Calculated properties

crystal & space group & case & theory & remark & result \\
\hline
Hf$_{2}$Ni$_{4}$ZnAl(10$\bar{1}$0) surface & P$\bar{3}$m1 & thickness t = 10.5 Å & r2SCAN+rVV10 & - & work function Φ 3.91 eV \\
MgLa$_{3}$Pt$_{2}$AuIn$_{2}$ & Amm2 & - & DFT (PBEsol) & - & formation energy per atom -0.88 eV per atom \\
HgSnS & P$\bar{1}$ & Va$_{S}^{0}$, supercell of 36 atoms & r2SCAN meta-GGA & - & calculated energy of the lowest unoccupied state relative to the highest occupied state 0.000 eV \\
Ba$_{2}$MnB$_{2}$O$_{6}$(010) surface & C2/m & thickness t = 8.0 Å & HISS & not the ground state & IP 5.97 eV \\
Bi2InSb3Te9 & P3m1 & neutral F interstitial, 45-atom cell, from the pure elements & rVV10 & - & formation energy E$_{f}$ -2.34 eV \\
Ba$_{2}$MnO$_{4}$(100) surface & I4/mmm & thickness t = 9.8 Å & HSE06 hybrid DFT & not the ground state; doubtful: it includes the strain energy of another functional's geometry & specific surface energy 0.98 J/m^2 \\
CaLaCo$_{4}$As$_{4}$(101) surface & P4/mmm & thickness t = 11.1 Å & PBEsol+DMFT & - & largest persistent d-electron local moment in the paramagnet 0.412 μB; largest instantaneous d-shell moment m$_{inst}$ 1.428 μB; quasi-particle mass in units of the bare band mass 1.520 \\
PdPt$_{3}$Au$_{2}$Zn$_{2}$ & I4mm & - & HSE03+SOC & - & calculated energy gap 0.00 eV \\
Mg$_{2}$WRh$_{3}$ & P4/mmm & Sn$_{Mg}$, 1/8 substitution & r2SCAN meta-GGA & - & near-Fermi-level density of states (DOS, window half-width ≈ 0.4 eV) 0.524 states/eV per atom \\
VSn2S6 & R-3 & sheet, 2 layers & r2SCAN+D3(BJ) & - & work function Φ 6.17 eV \\
MgAg$_{3}$Ga$_{3}$ & R$\bar{3}$ & Ag$_{Mg}^{0}$, 28-atom supercell, referenced to the pure elements & BEEF-vdW & doubtful: it includes the strain energy of another functional's geometry & formation energy E$_{f}$ 0.47 eV \\
HfZrSeTe$_{3}$ & Cm & I$_{Te}$ (site 2 of 3), 1/18 substitution & rVV10 & - & substitution energy -0.57 eV \\
VW3CN3 & P3m1 & neutral C vacancy, 32-atom cell, from the pure elements & SevenNet-0 (machine-learned potential) & - & formation energy E$_{f}$ 1.49 eV \\
Y2FeIrGa4 & Amm2 & (010) surface, 8.4 Å film & DFT (PBEsol) & not the ground state & near-Fermi-level density of states (DOS, window half-width ≈ 0.2 eV) 0.851 states/eV per atom; DOS spin polarization near E$_{F}$ -26.99 %; largest local spin magnetic moment μ$_{spin}$ 2.101 μB \\
Ba$_{2}$Nb$_{5}$O$_{9}$ & P4/mmm & In$_{Nb}$ (5-fold site), 1/10 substitution & r2SCAN+SOC & - & substitution energy 2.87 eV \\
Hf$_{4}$FeP & P4/mcc & As$_{P}$, 1/4 substitution & rMGGAC & - & near-Fermi-level density of states (DOS, window half-width ≈ 0.4 eV) 0.808 states/eV per atom \\
Cu$_{4}$CdHgSn$_{2}$Te$_{8}$ & Amm2 & - & PET-MAD-S 1.6+D3(BJ) (machine-learned potential) & - & v$_{t}$ (polycrystal) 1.561 km/s; Debye temperature Θ$_{D}$ from the average sound velocity 168.7 K \\
Zr$_{4}$GaC$_{3}$ & P6$_{3}$/mmc & Va$_{Zr}^{0}$ (3-fold site), 48-atom supercell, referenced to the pure elements & HSE06 hybrid DFT & doubtful: it includes the strain energy of another functional's geometry & formation energy E$_{f}$ 6.08 eV \\
Ta3Re3S11Cl & P1 & close pair & optB88-vdW & doubtful: it includes the strain energy of another functional's geometry & energy change ΔE on forming the pair from isolated defects 0.660 eV \\
Ga$_{5}$Al$_{3}$As$_{4}$Sb$_{4}$ & Cm & - & PET-OMat-S (machine-learned potential) & - & formation energy per atom -0.24 eV per atom \\
Sc$_{6}$Ru$_{5}$Ge & Immm & - & SevenNet-0 (machine-learned potential) & without LO-TO splitting & top zone-centre optical mode 259 cm-1 \\
Ag$_{6}$NbSbSe$_{6}$Te$_{2}$ & R3m & - & HSE06 hybrid DFT & - & formation energy per atom -0.30 eV per atom \\
Cu$_{5}$AlP & P4/mmm & H$_{i}^{0}$, 28-atom supercell, referenced to the pure elements & DFT (PBEsol) & - & formation energy E$_{f}$ 0.32 eV \\
AgCuZn$_{2}$(11$\bar{2}$0) surface & R$\bar{3}$m & thickness t = 8.2 Å & MACE-MPA-0 (machine-learned potential) & - & specific surface energy 0.88 J/m^2 \\